Simulation summary

| crystal | symmetry | case | functional | remark | result |
|---|---|---|---|---|---|
| α-cristobalite SiO$_{2}$(101) with a single-silanol density of 4.9 nm⁻² | - | reaction La-O-H* + AlMe3 → La-O-AlMe2* + CH4 (next cycle's ligand exchange; following O-H* + LaCp3 → O-La(C5H5)2* + CpH and then O-La(C5H5)2* + H2O → O-La(C5H5)(OH)* + CpH and then O-La(C5H5)(OH)* + H2O → O-La(OH)2* + CpH; the grafted La is bonded to two O and two OH of the surface), 1.63 nm² cell | RPBE//r2SCAN+rVV10 | not checked against measurements; the starting surface has a lower form | pre-reaction adsorption energy (negative = energetically favorable) -0.70 eV; reaction energy from separated reactants to separated products -1.31 eV; reaction energy from separated reactants to separated products at the most favorable site found -1.40 eV; E(adsorbed products before desorption) − E(separated reactants) -1.26 eV; desorption energy of the gas-phase product -0.05 eV |
| the fourth intermediate in the aqueous cleavage of the Si-O bond of SiF3-OSiH3 (a cluster model of SiO2) by F⁻ | - | 6 further explicit waters, etchant at 1 mol/L, associative path; at this point: adduct | B3LYP-D4/C-PCM | - | Si–O distance to the leaving group 1.925 Å |
| In-Ga-Zn oxide (amorphous, 2:1:3 metal atomic ratio) | - | O atom (bonded to 1 Ga and 3 Zn; to 4 Zn without the defect; 1.74 Å from the defect) at an O vacancy (charge +2; the missing O was bonded to 2 Ga and 1 Zn; nearest metals Ga at 1.4 Å, Zn at 2.2 Å, Ga at 2.5 Å, Zn at 2.7 Å and Zn at 2.8 Å) | DFT (r2SCAN) | such values missed their lab check; a learned potential made the glass; includes a lasting rearrangement of the glass | ¹⁷O NMR quadrupolar coupling parameter C_Q 4.84 MHz; quadrupole asymmetry parameter η 0.67 |
| ordered Hf$_{0.5}$Zr$_{0.5}$O$_{2}$ | Pc | F$_{O}$–Y$_{Zr}$ center, polar orthorhombic phase, Hf and Zr in alternate (001) planes, charge 0, on the O site with 2 Zr at 2.04 to 2.16 Å and 1 Hf at 2.13 Å | DFT (r2SCAN) | such values missed their lab check | initial-state ΔBE(O 1s) vs. defect-free crystal (single atom at r = 4.8 Å from defect center) 0.17 eV; initial-state ΔBE(O 1s) vs. defect-free crystal (single atom at r = 4.9 Å from defect center) 0.21 eV |
| a Ge vacancy near the interface of pseudomorphic Ge on Si(001) | - | 2.2 Å into the Ge from interface 1, at a site bonded to 4 Ge, Fermi level at the VBM of Ge, against Ge | DFT (r2SCAN) | one site in one model; not checked against measurements | E^f (q = 0) 1.83 eV; E^f (q = -1) 1.67 eV; E^f (q = -2) 1.74 eV |
| amorphous In-Ga-O with In:Ga = 1:2 | - | Ga atom (bonded to 4 O; 3.57 Å from the defect) at interstitial H (charge -1; as H on metal; nearest metals Ga at 1.7 Å, In at 2.1 Å, Ga at 2.5 Å, Ga at 3.1 Å and Ga at 3.4 Å) | HSE06 on r2SCAN geometries | such values missed their lab check; a learned potential made the glass; usually not the lowest form at this charge | C_Q(⁷¹Ga) 21.3 MHz |
| hydroxylated β-Ga$_{2}$O$_{3}$(010) (5.8 terminal OH/nm², 5.8 bridging OH/nm²) | - | surface O atom (bonded to 2 Ga, and to Al of the adsorbate; 1.8 Å below the adsorbate-free surface's top heavy atom) beside the adsorbed product of the step O-H* + AlCl3 → O-AlCl2* + HCl, coverage 0.73 per nm² | r2SCAN on r2SCAN+rVV10 geometries | the product may have lower forms | atoms-in-molecules (AIM) charge on O in the ground state -1.40 e; QTAIM charge of O in the presence of the core hole, including the hole's charge -0.82 e |
| bond-breaking step N$_{2}$H$_{4}$* → NH$_{2}$NH* + H* on chlorine-precovered molybdenum (110), 5.3 Cl nm⁻² | - | 1.12 nm² cell | optB88-vdW//rev-vdW-DF2 | the same calculation in rev-vdW-DF2 missed its lab check on clean surfaces' barriers; the layer rearranges into a higher form than its reference, and a lower one may exist; any barrier to entering the layer is left out | transition-state level on the energy profile, with the gas-phase reactant as zero -0.74 eV |